formula & space group & system & theory & remark & mean electron effective mass [m_e] & experiment \\
\hline
orthorhombic Zr$_2$PbBaO$_6$ & Pmm2 & - & TPSS & - & 0.70 & - \\
CsRbNaAs & P63mc & at 1 GPa & DFT-PBEsol & - & 0.14 & - \\
hexagonal SiO$_2$ & P6$_3$22 & uniaxial strain ∥ [1-100]: -1% & DFT (r2SCAN) & - & 0.57 & SiO2 (amorphous): electron mass 0.5 m_e (film, tunnelling effective mass, thermally grown thin oxide, Fowler-Nordheim tunnelling) \\
ZrP2O6Cl2 & P-3m1 & - & DFT (LDA) & doubtful & 1.18 & - \\
tetragonal ordered NbCoSi$_{0.5}$Ge$_{0.5}$ & P-4m2 & - & hybrid DFT (HSE06) & doubtful & 1.35 & - \\
C4H3BrN2 & P21/c & at 3 GPa & HSE06+D3(BJ) & - & 2.93 & - \\
rhombohedral BiLuC$_3$N$_6$ & R3 & under biaxial strain of +2% in the (0001) plane & hybrid DFT (HSE06) & - & 1.31 & - \\
BiSbTe$_3$ & - & sheet & r2SCAN+rVV10 & - & 0.11 & - \\
orthorhombic Al$_3$N$_2$As & Cmc2$_1$ & under biaxial strain of +0.75% in the (001) plane & hybrid DFT (HSE06) & - & 0.33 & - \\
trigonal LuHBrI & P3m1 & - & vdW-DF & - & 1.04 & - \\
trigonal Pb$_3$P$_2$Se$_6$ & P-3 & uniaxial strain ∥ [1-100]: +2% & DFT (r2SCAN) & - & 0.40 & - \\
orthorhombic AlGa$_2$Sb$_2$As & C222$_1$ & - & DFT-PBEsol & - & 0.03 & - \\